We ran RPBE at r2SCAN's lattice on S on C's site in 4H-SiC in P63mc (4H polytype, charge 0, Cs symmetry) and found that its mean separation of the defect's sulfur atom from 3 neighbouring silicon atoms is 2.193 Å.